DFT results

We ran HSE06 on r2SCAN geometries on an O atom (neighbours In at 2.07 Å (which has 3 O), Zn at 2.08 Å (4 O), Zn at 2.12 Å (4 O), In at 2.22 Å (6 O); 3.11 Å from the defect) at an O vacancy (charge +1; the missing O was bonded to 1 In and 3 Zn; nearest metals In at 1.6 Å, Zn at 2.0 Å, Zn at 2.2 Å, Zn at 2.6 Å and Zn at 3.0 Å) in amorphous In-Ga-Zn-O (In:Ga:Zn = 5:1:6) (remark: not checked against measurements; a learned potential made the glass; this form is never the stable one in HSE06) and found that its isotropic ¹⁷O hyperfine constant a_iso is -48.9 MHz, its smallest-magnitude principal component of the oxygen-17 hyperfine interaction is -32.0 MHz, its intermediate-magnitude ¹⁷O A-tensor principal component is -32.1 MHz and its principal ¹⁷O HFCC (largest in magnitude) is -82.6 MHz. We ran rev-vdW-DF2//r2SCAN+rVV10 on the reaction O-H* + InMe3 → O-InMe2* + CH4 (first ligand exchange) on Si(100)-(2×1):OH,H (1 OH + 1 H per dimer, all OH on one side of the row) (simulation box cross-sectional area: 1.18 nm2) (remark: r2SCAN+rVV10 missed its lab check on barriers) and found that its forward barrier from the adsorbed state is 0.58 eV, its TS energy relative to isolated reactants is -0.22 eV, its reverse barrier from the adsorbed products is 1.64 eV and its largest energy rise from any state to any later state along the reaction coordinate, including product desorption is 0.58 eV. When slip by 1/6[11-2] on (111) in CdTe (space group F-43m) (in the glide set, under 2% compressive biaxial strain in the plane) is calculated with LDA on r2SCAN geometries (remark: not checked against measurements), the unstable stacking-fault energy, relaxed only along the normal is 636 mJ/m² and the generalized stacking fault energy (GSFE) at the end of the slip path, relaxed only normal to the fault plane is 13.7 mJ/m². When orthorhombic antipolar Hf₀.₅Zr₀.₅O₂ (space group No. 61, Pbca) containing barium on 3.12% of its cation sites and charge-balancing oxygen vacancies on 1.56% of its O sites (zero external stress, random alloy modelled by one Zr₁₆Hf₁₅BaO₆₃ SQS) is calculated with r²SCAN (remark: not checked against measurements), the pseudocubic lattice parameter, shortest axis is 5.032 Å, the length of the middle pseudocubic axis is 5.115 Å and the largest pseudocubic lattice parameter is 5.275 Å. When the reaction N-H* + RuCpEt(CO)2 → N-RuEt(CO)2* + CpH (RuCpEt(CO)2 = dicarbonyl(cyclopentadienyl)(ethyl)ruthenium) on amorphous Si3N4 with 4.3 NH2 and 4.3 NH per nm² (1.16 nm² cell, gas at 10 Pa) is calculated with transition-state theory on r2SCAN+rVV10 (remark: this method missed its lab check on sticking probabilities; a higher saddle may lie on the way; its edge-sharing tetrahedra may be unusually reactive; one patch of a glass that a learned potential made; the slab has a lower form), the activation energy of the reaction from the adsorbed state, from the local Arrhenius slope at 250 °C is 1.55 eV, the log10 of the attempt frequency for reaction from the adsorbed state in s⁻¹ at 250 °C is 12.1, the log k (base 10, k in s⁻¹) for the surface reaction from the adsorbed state at 250 °C is -2.8, the log10 kr (reverse reaction, kr in s⁻¹) at 250 °C is 9.1 and the log10 of the reaction probability at 250 °C is -13.8. We ran r²SCAN on a Ga atom (bonded to 4 O; 3.68 Å from the defect) at an O vacancy (charge +2; the missing O was bonded to 2 In, 1 Ga and 1 Zn; nearest metals In at 2.1 Å, Ga at 2.2 Å, Zn at 2.5 Å, Zn at 3.6 Å and In at 3.6 Å) in amorphous In-Ga-Zn-O (In:Ga:Zn = 1:3:2) (remark: not checked against measurements; a learned potential made the glass; without the cell's charged background, about 0.2 eV higher per unit of positive charge; with the core hole its sign may differ) and found that its initial-state Ga 1s core-level shift (CLS) from the mean Ga binding energy in the defect-free film is 0.08 eV and its Ga 1s binding energy shift without final-state effects, relative to the same atom in the absence of the defect is 0.17 eV. When the attack of HF₂⁻ in water that breaks the Si-Si bond of Si(OSiH₃)₃-SiH₃ (a model cluster for native-oxide-covered silicon) (with 3 extra explicit water molecules and 1 M etchant, via an associative route) is calculated with LC-ωPBE-D3(BJ)/SMD//B3LYP-D4 (remark: this method missed its lab check; the change with temperature is unreliable; B3LYP-D4 and ωB97M-V disagree, so the saddle may be misplaced), the per-bond log10 TST rate (rate in s⁻¹) for 1 M etchant at T = 80 °C is -3.1. We ran ωB97M-V//ωB97X-D3(BJ) on the gas-phase dissociation HfCl3(Me-amd)⁺ → HfCl2(Me-amd) + Cl⁺ (Me-amd: N,N'-dimethylacetamidinato) (remark: not checked against measurements) and found that its energy change on dissociation at 0 K is 9.93 eV. When the reaction CHNH* → HCN* + H* on Al/Rh-terminated RhAl(110) is calculated with rev-vdW-DF2 (remark: not checked against measurements), the reaction energy with each species adsorbed separately is 0.13 eV. When a free-standing [100] NW (diameter 1.85 nm) of AlIr (space group Pm3̄m) (Al₃₀Ir₃₀ per period, 60 atoms in total) is calculated with PBEsol on rescaled r2SCAN geometries, the N(EF) is 0.346 states/(eV atom). We ran ωB97X-D3(BJ) on the TS of the ligand exchange VOCl₃(g) + Zn(C₂H₅)₂(g) → VO(C₂H₅)Cl₂(g) + Zn(C₂H₅)Cl(g) (along the singlet reaction coordinate) and found that its imaginary frequency ν‡ (absolute value) is 109 1/cm, its V···Zn separation in the additional bonding contact between the reactants is 2.93 Å, its MBO(V–Zn) for the additional bond between reactants 1 and 2 is 0.13 and its Hirshfeld group charge Q of the atoms originating from the first reactant is -0.04 e. We ran HSE06 on r2SCAN geometries on an O atom (neighbours Ga at 1.87 Å (which has 5 O), Ga at 1.92 Å (5 O), Zn at 1.93 Å (3 O); 1.81 Å from the defect) at an O vacancy holding one H (charge 0; as H on metal; the missing O was bonded to 2 Ga and 1 Zn; nearest metals Ga at 1.9 Å, Ga at 2.0 Å, Zn at 2.1 Å, Ga at 2.6 Å and Zn at 3.1 Å) in amorphous Ga-Zn oxide (Ga:Zn = 2:1) (remark: a learned potential made the glass; this form is never the stable one in HSE06) and found that its Ns↑ − Ns↓ in the atom's PAW sphere is 0.009 electrons and its p-orbital spin population in the atom's PAW sphere is 0.084 electrons. When non-polar orthorhombic (Pbcn) HfO2 with Zr on 50% of the cation sites, with the dopants filling adjacent cation planes in turn, normal to the polar phase's c axis (Hf₁₆Zr₁₆O₆₄ cell at its equilibrium lattice parameters) is calculated with r2SCAN+rVV10 (remark: not checked against measurements), the E − E_Pca2_1 is 87.9 meV per formula unit. When monoclinic (P21/c) HfO2 with Ba on 3.12% of the cation sites and compensating vacancies on 1.56% of the O sites (clamped to the polar phase's (001) plane at 0% biaxial strain, in its own lowest orientation, one quasi-random Hf31BaO63 cell) is calculated with HSE06 on r2SCAN+rVV10 geometries (remark: not checked against measurements), the shift of the highest occupied level from its position in the polar Pca2_1 film, using anion alignment is -0.02 eV and the CBM relative to the polar Pca21 film's CBM, anion-aligned is 0.10 eV. We ran harmonic transition-state theory on RPBE//rev-vdW-DF2 on the reaction CHC* + O* → C2* + OH* on Mo(111) and found that its log10 of the forward rate constant in site⁻¹ s⁻¹ at 200 °C and unit coverages is 5.2, its log10 of the forward rate constant in site⁻¹ s⁻¹ at 300 °C and unit coverages is 6.6, its log10 of the forward rate constant in site⁻¹ s⁻¹ at 400 °C and unit coverages is 7.5 and its log10 of the reverse rate constant in s⁻¹ at 300 °C, per site at unit coverages is 6.9. When the gas-phase reaction AlMe2(NHtBu) → AlMe2 + NHtBu is calculated with a collision-limit estimate on ωB97M(2)//PBE0-D3(BJ) (remark: not checked against measurements), the upper-limit estimate of log10(k∞ / s⁻¹) at T = 200 °C is -28.0, the upper-limit estimate of log10(k∞ / s⁻¹) at T = 300 °C is -19.6 and the upper-limit estimate of log10(k∞ / s⁻¹) at T = 400 °C is -13.8. When an N atom (in N2, which has no bond to the surface; bonded to N; accepting an H bond from O; one of 2 alike) of reacted N2O (split into N2 (with no bond to the surface) and OH (with H from the slab, on Si)) on fully H-covered 4H-SiC(0001) (one adatom on each surface Si site) (1.02 nm⁻² coverage) is calculated with HSE06 ΔSCF on r2SCAN+rVV10 geometries (remark: not checked against measurements; other products may be lower; less sure, as electrons probably drifted into a level that the hole pulls down; a charge-transfer final state, so the main line may lie higher), the N 1s XPS chemical shift referenced to the N-bonded N atom of gas-phase N₂O is -0.84 eV. We ran B2GP-PLYP-D3(BJ)//ωB97X-D3(BJ) on gaseous LaI3 (name: lanthanum triiodide) and found that its VIE is 9.46 eV. We ran a collision-limit estimate on ωB97M(2)//PBE0-D3(BJ) on the gas-phase reaction InH2(iPr) → InH2 + iPr (remark: not checked against measurements) and found that its upper-limit estimate of log10(k∞ / s⁻¹) at T = 200 °C is -7.3, its upper-limit estimate of log10(k∞ / s⁻¹) at T = 300 °C is -2.9 and its upper-limit estimate of log10(k∞ / s⁻¹) at T = 400 °C is 0.2. When an In atom (bonded to 5 O and 1 H; to 5 O without the defect; 2.04 Å from the defect) at interstitial H (charge -1; as H on metal; nearest metals In at 1.9 Å, In at 2.0 Å, In at 3.6 Å, In at 3.7 Å and In at 3.7 Å) in amorphous InGaZnO4 of low density (5.53 g/cm³) is calculated with r²SCAN (remark: such values missed their lab check, which had only other elements; a learned potential made the glass; usually not the lowest form at this charge), the C_Q (e²qQ/h) of ¹¹⁵In is -206 MHz and the quadrupolar asymmetry parameter ηQ is 0.68. When InGaZnO4 (R3m) with Nb on 6.25% of the Ga sites (7.7×10²⁰ cm⁻³) (crystal with Ga and Zn in separate layers, periodic array of neutral dopants, at the undoped r2SCAN lattice, site symmetry m, no spin-orbit coupling) is calculated with r²SCAN (remark: not checked against measurements; another form is close in energy, and other methods may prefer it; one dopant per cell can't show mixed charge states), the number of delocalised electrons contributed per dopant is 1. When GaN:Te (P6₃mc) with [Te] = 9.2×10²⁰ cm⁻³ (2.08% of N sites) (neutral dopants in a periodic supercell, undoped r2SCAN lattice parameters, without SOC) is calculated with HSE06 on r2SCAN geometries (remark: this method missed its lab check), the calculated energy gap change of the dopant-free host with an equal number of excess electrons in a homogeneous neutralizing background is -0.102 eV, the absorption-edge blueshift for the pristine host with as many added electrons and a uniform compensating background is 1.250 eV, the optical effective mass of the undoped host with the same number of electrons added in a jellium background is 0.399 mₑ and the unscreened free-carrier plasma energy of the undoped crystal with as many electrons and a uniform neutralising background is 1.78 eV. We ran optB88-vdW//r2SCAN+rVV10 on the reaction HfCl4 → HfCl3* + Cl* at a full inhibitor layer of hexafluoroacetylacetone (enol) (bound by Hhfac → C5HO2F6* + ½ H2; 2.5 per nm²), less one molecule per cell, on clean (0001) facet of Ru (1.57 nm² of surface per supercell) (remark: not checked against measurements) and found that its ETS relative to the separated reactants is -2.03 eV, its activation energy Ea referenced to the adsorbed state is 0.37 eV, its ΔE‡ shift of the TS level by the inhibitor (inhibited − uninhibited, best site on each) is 0.22 eV and its final-state energy with products adsorbed, relative to reactants at infinite separation is -2.35 eV. We ran HSE06 on r2SCAN+rVV10 geometries on monolayer PtSe2 on a polar monolayer of α-In2Se3-type Ga2S3 (1×1 on 1×1 cells, the polar layer strained to fit, the polar layer's dipole towards PtSe2, which lies on its fourfold side) (remark: not checked against measurements) and found that its calculated energy band gap is 1.97 eV. We ran HSE06 on r2SCAN geometries on an O atom (bonded to 2 In and 1 Zn at 1.89 to 2.05 Å) in amorphous In-Ga-Zn oxide (In:Ga:Zn = 2:2:1) (defect-free, quenched sample 2) (remark: such values missed their lab check; a learned potential made the glass) and found that its oxygen-17 quadrupolar coupling C_Q is 5.07 MHz. When the transition state of the gas-phase reaction CoCp(CO)2 + Si(OH)(NH2)3 → Co(OSi(NH2)3)(CO)2 + CpH (singlet path; second reactant: a molecular model of a silanol on nitride; surface modeled: silicon nitride) is calculated with ωB97X-D3(BJ) (remark: another of the model's groups binds in the highest saddle, which may lie too low), the length of the breaking Co–C bond is 2.61 Å, the Co-C Mayer bond order (breaking bond) is 0.34, the length of the breaking H–O bond is 1.23 Å, the H-O Mayer bond order (breaking bond) is 0.39, the incipient Co–O bond distance is 1.98 Å and the Co–O Mayer bond order (forming bond) is 0.47. When the elementary step HCN* + * → CN* + H* on NbSi₂(101̄2) with Si termination is calculated with rev-vdW-DF2 (remark: the surface itself rearranges; the barrier may be far too high, as the path may not begin at the reactant's lowest pose), the d(C–H) at the transition state for the bond being cleaved is 1.53 Å, the abs(ν_imag) at the TS, rigid slab is 513 1/cm, the q_Bader(ads) at the TS is -1.51 e and the E_ZPE(TS) − E_ZPE(IS) is -0.18 eV. When SiMe2(NMe2)2 adsorbed on TiN(111), with a full layer of O in the places of the next N (associative (non-dissociative) adsorption at 1.08 nm⁻²) is calculated with r2SCAN+rVV10 (remark: an idealized termination; a bond of the surface opens), the shortest N(adsorbate)-Ti(surface) bond length is 2.27 Å, the maximum change in Si–N bond length upon adsorption is 0.049 Å, the maximum change in C–N bond length upon adsorption is 0.040 Å and the maximum change in Si–C bond length upon adsorption is -0.020 Å. We ran ωB97M(2)//PBE0-D3(BJ) on the gas-phase reaction B(OiPr)3 + NH3 → B(NH2)(OiPr)2 + iPrOH (remark: not checked against measurements; the barrier from the reactants' complex may be much higher) and found that its HTS − ΣH(separated reactants) at 298 K, one step is 110.7 kJ/mol. When the gas-phase dissociative ionization e⁻ + HfF4(SMe2) → HfF3(SMe2) + F⁺ + 2 e⁻ is calculated with PBE0-D3(BJ)//ωB97X-D3(BJ) (remark: not checked against measurements), the reaction threshold energy from thermochemistry at 0 K is 24.25 eV. When randomly placed Al vacancies in Al3Ir (space group P63/mmc) (6.2 per 100 lattice sites, or 8% of the Al sites) is calculated with r2SCAN on PBEsol geometries (remark: the perfect host distorts too), the estimated relative weight of Al states in the Fermi-level PDOS is 26 % and the estimated relative weight of Ir states in the Fermi-level PDOS is 74 %. When the gas-phase dissociative ionization e⁻ + BHI2 → BI2⁺ + H + 2 e⁻ is calculated with r2SCAN-D4//ωB97X-D3(BJ) (remark: not checked against measurements), the reaction threshold energy from thermochemistry at 0 K is 10.98 eV.